## CuAgRhI6 [R3]
HSE06+D3(BJ) results
remark: doubtful: it includes the strain energy of another functional's geometry
energy relative to the composition-weighted average of Cu₂RhI₆ and Ag₂RhI₆ in their R-3 forms: 4.471 meV/atom